[r²SCAN+U] In1 Mg1 Mn1 O4 in P4₁22, no. 91: rms displacement of Mg along c at 298 K = 0.076 Å, root-mean-square displacement of magnesium perpendicular to the c axis at 298 K = 0.074 Å, rms displacement of Mn along c at 298 K = 0.069 Å, root-mean-square displacement of manganese perpendicular to the c axis at 298 K = 0.061 Å, rms displacement of In along c at 298 K = 0.073 Å, root-mean-square displacement of indium perpendicular to the c axis at 298 K = 0.066 Å
[r²SCAN+U] Co1 O4 S1 in Pnma, no. 62: O rms displacement from equilibrium along a, ⟨u_a²⟩^(1/2), at 298 K = 0.095 Å, rms vibrational amplitude of O in the b direction at 298 K = 0.092 Å, rms displacement of O along c at 298 K = 0.096 Å
[DFT (r2SCAN)] Mn3 Ni1 in P6₃/mmc, no. 194: rms displacement of Mn along c at 298 K = 0.078 Å, root-mean-square displacement of manganese perpendicular to the c axis at 298 K = 0.077 Å, rms displacement of Ni along c at 298 K = 0.074 Å, root-mean-square displacement of nickel perpendicular to the c axis at 298 K = 0.075 Å
[DFT (r2SCAN)] K2SnO2 in P212121: K rms displacement from equilibrium along a, ⟨u_a²⟩^(1/2), at 298 K = 0.155 Å, rms vibrational amplitude of K in the b direction at 298 K = 0.138 Å, rms displacement of K along c at 298 K = 0.137 Å, Sn rms displacement from equilibrium along a, ⟨u_a²⟩^(1/2), at 298 K = 0.109 Å, rms vibrational amplitude of Sn in the b direction at 298 K = 0.110 Å, rms displacement of Sn along c at 298 K = 0.107 Å
[r²SCAN+rVV10] minyulite (KAl₂(PO₄)₂(OH)·4H₂O): H rms displacement from equilibrium along a, ⟨u_a²⟩^(1/2), at 298 K = 0.169 Å, rms vibrational amplitude of H in the b direction at 298 K = 0.183 Å, rms displacement of H along c at 298 K = 0.153 Å, P rms displacement from equilibrium along a, ⟨u_a²⟩^(1/2), at 298 K = 0.069 Å, rms vibrational amplitude of P in the b direction at 298 K = 0.072 Å, rms displacement of P along c at 298 K = 0.069 Å
[DFT (r2SCAN)] Sr6YAl(BO3)6 in R-3: rms displacement of B along c at 298 K = 0.072 Å, root-mean-square displacement of boron perpendicular to the c axis at 298 K = 0.077 Å, rms displacement of O along c at 298 K = 0.083 Å, root-mean-square displacement of oxygen perpendicular to the c axis at 298 K = 0.091 Å
[DFT (r2SCAN)] As2 Mg2 O8 Sr1 in P1̄, no. 2: Sr rms displacement from equilibrium along a, ⟨u_a²⟩^(1/2), at 298 K = 0.101 Å, rms vibrational amplitude of Sr in the b direction at 298 K = 0.097 Å, rms displacement of Sr along c at 298 K = 0.087 Å, Mg rms displacement from equilibrium along a, ⟨u_a²⟩^(1/2), at 298 K = 0.077 Å, rms vibrational amplitude of Mg in the b direction at 298 K = 0.096 Å, rms displacement of Mg along c at 298 K = 0.090 Å
[r²SCAN+rVV10] Cd1 Cs1 Dy1 Te3 in Cmcm, no. 63: Cs rms displacement from equilibrium along a, ⟨u_a²⟩^(1/2), at 298 K = 0.149 Å, rms vibrational amplitude of Cs in the b direction at 298 K = 0.144 Å, rms displacement of Cs along c at 298 K = 0.184 Å, Dy rms displacement from equilibrium along a, ⟨u_a²⟩^(1/2), at 298 K = 0.103 Å, rms vibrational amplitude of Dy in the b direction at 298 K = 0.134 Å, rms displacement of Dy along c at 298 K = 0.106 Å
[r²SCAN+U] Ba4 Fe1 O10 Ti2 in Cmce, no. 64: Ti rms displacement from equilibrium along a, ⟨u_a²⟩^(1/2), at 298 K = 0.064 Å, rms vibrational amplitude of Ti in the b direction at 298 K = 0.070 Å, rms displacement of Ti along c at 298 K = 0.066 Å, O rms displacement from equilibrium along a, ⟨u_a²⟩^(1/2), at 298 K = 0.091 Å, rms vibrational amplitude of O in the b direction at 298 K = 0.090 Å, rms displacement of O along c at 298 K = 0.102 Å
[DFT (r2SCAN)] Fe7 Mn1 in I4/mmm, no. 139: rms displacement of Mn along c at 298 K = 0.074 Å, root-mean-square displacement of manganese perpendicular to the c axis at 298 K = 0.080 Å, rms displacement of Fe along c at 298 K = 0.073 Å, root-mean-square displacement of iron perpendicular to the c axis at 298 K = 0.072 Å
[r²SCAN+rVV10] K2 Mg1 S6 Sn2 in C2/m, no. 12: Sn rms displacement from equilibrium along a, ⟨u_a²⟩^(1/2), at 298 K = 0.083 Å, rms vibrational amplitude of Sn in the b direction at 298 K = 0.083 Å, rms displacement of Sn along c at 298 K = 0.112 Å, S rms displacement from equilibrium along a, ⟨u_a²⟩^(1/2), at 298 K = 0.096 Å, rms vibrational amplitude of S in the b direction at 298 K = 0.094 Å, rms displacement of S along c at 298 K = 0.107 Å
[r²SCAN+rVV10] SbF5 in C2/c: Sb rms displacement from equilibrium along a, ⟨u_a²⟩^(1/2), at 298 K = 0.111 Å, rms vibrational amplitude of Sb in the b direction at 298 K = 0.122 Å, rms displacement of Sb along c at 298 K = 0.086 Å, F rms displacement from equilibrium along a, ⟨u_a²⟩^(1/2), at 298 K = 0.146 Å, rms vibrational amplitude of F in the b direction at 298 K = 0.150 Å, rms displacement of F along c at 298 K = 0.140 Å